First-principles data

Task: estimate the r²SCAN result for an O atom (bonded to 2 In and 1 Zn at 1.92 to 2.08 Å) in amorphous In-Ga-Zn oxide (In:Ga:Zn = 1:1:2) (defect-free, quenched sample 3) (remark: such values missed their lab check; a learned potential made the glass).
Answer: ¹⁷O C_Q 4.65 MHz and asymmetry parameter η of the electric field gradient tensor 0.56

Task: estimate the CCSD(T)//ωB97X-D3(BJ) result for electron-attachment-induced CH3 loss from gas-phase CH3CF3 giving CF3⁻ (parent molecule: 1,1,1-trifluoroethane) (remark: not checked against measurements).
Answer: thermochemical threshold Eth(0 K) 2.61 eV

Task: estimate the a collision-limit estimate on ωB97M(2)//PBE0-D3(BJ) result for the gas-phase reaction Zr(NMe2)3(NEt2) → Zr(NMe2)2(NEt2) + NMe2 (remark: not checked against measurements).
Answer: common logarithm of an upper bound on the high-pressure-limit rate constant in s⁻¹ at 200 °C -21.4, common logarithm of an upper bound on the high-pressure-limit rate constant in s⁻¹ at 300 °C -14.2 and common logarithm of an upper bound on the high-pressure-limit rate constant in s⁻¹ at 400 °C -9.1

Q: What does optB88-vdW//rev-vdW-DF2 give for RuCl(CO)3(a) → RuCl(CO)2(a) + CO(a) on the ruthenium (0001) surface (remark: the same calculation in rev-vdW-DF2 missed its lab check; an earlier saddle may be higher)?
A: The activation energy (Ea) relative to the adsorbed reactant state is 0.50 eV.

Task: estimate the r2SCAN+rVV10 result for tetragonal Hf0.5Zr0.5O2:Ce (P42/nmc, Ce at 12.5% of cations) (0% biaxial strain relative to the polar phase's (111) plane, lowest-energy orientation for this phase, one Hf14Zr14Ce4O64 SQS cell) (remark: the tetragonal cell is distorted, and is tetragonal only on average).
Answer: mean Bader net atomic charge on cerium 2.41 e, mean Bader net atomic charge on hafnium 2.73 e, mean Bader net atomic charge on zirconium 2.70 e and mean Bader net atomic charge on oxygen -1.34 e

Q: What does r²SCAN give for a Ga atom (bonded to 4 O; 3.77 Å from the defect) at an O vacancy holding two H (charge +2; as one H on metal and a hydroxyl; the missing O was bonded to 2 In and 1 Zn; nearest metals In at 1.9 Å, Zn at 2.3 Å, In at 2.6 Å, Ga at 2.9 Å and Ga at 3.3 Å) in amorphous In-Ga-Zn oxide (In:Ga:Zn = 3:2:1) (remark: not checked against measurements; a learned potential made the glass; without the cell's charged background, about 0.2 eV higher per unit of positive charge; with the core hole its sign may differ)?
A: The Ga 1s binding energy shift without final-state effects, relative to the Ga average in the defect-free film is 0.28 eV and the Ga 1s BE shift (initial state only, same atom, defective minus pristine) is 0.10 eV.

Task: estimate the r2SCAN + a wind-force scattering model result for the exchange of a solute Ga atom with a neighboring Nb vacancy in cubic niobium metal (Im-3m, #229) (hop length 2.86 Å, hop vector (0.5, 0.5, 0.5) in units of the lattice vectors a, b, c) (remark: this method missed its lab check; its sign is often wrong in transition metals).
Answer: electron-wind coefficient K = Z*_wind ρ for current along the jump (negative for a push along the electron flow) 61 μΩ·cm

Task: estimate the rev-vdW-DF2 result for SiH2SiH2 adsorbed on RhSi(011) (MnP type, b < a < c setting) with Si termination (remark: some starts fell apart, so it may be short-lived).
Answer: net Bader charge of the adsorbate 0.41 e, Δφ on adsorption at 1.58 nm² per adsorbate -0.14 eV and wavenumber of the stiffest harmonic adsorbate mode 2095 cm⁻¹